Calculated properties

Crystal, Space group, Functional, Remark, net spin moment [μB/atom]
V6SiC3, #11, DFT (PBEsol), -, 0.00
wurtz-kesterite Ag2ZnSiS4, -, r²SCAN+rVV10, -, 0.00
Hg2GeSiSb4, I-4, r²SCAN+rVV10, -, 0.00
NaMgAu, #62, r2SCAN meta-GGA, -, 0.00
TlAg2GaSe4, I-4, r²SCAN+rVV10, -, 0.00
Ruddlesden–Popper Sr3Ti2O7, I4/mmm, r²SCAN+rVV10, -, 0.00
SnS, Cmcm, r²SCAN+rVV10, -, 0.00
BaSr3Zr4Se12, #6, r2SCAN meta-GGA, -, 0.00
silicon monotelluride, #160, optB86b-vdW, -, 0.00
α-manganese sulfate, -, r²SCAN+U, -, 0.00
Ho3IrB7, #63, r2SCAN meta-GGA, 4f moments left out, 0.00
MgBeSn2Sb4, #82, r²SCAN+rVV10, -, 0.00
Mg2Pd3Au, P4/mmm, r2SCAN meta-GGA, -, 0.00
GdIr3B2, P6/mmm, r2SCAN meta-GGA, the magnetic order is undecided, 1.22
Ru2Zn3Sn2, #62, r²SCAN+rVV10, -, 0.00
P8Te3, R-3m, r²SCAN+D4, -, 0.00